Calculated properties

| Compound | Space group | Functional | Enthalpy of formation [eV atom⁻¹] |
|---|---|---|---|
| rhombohedral Y4CS3 | R-3m | r²SCAN+rVV10 | -1.94 |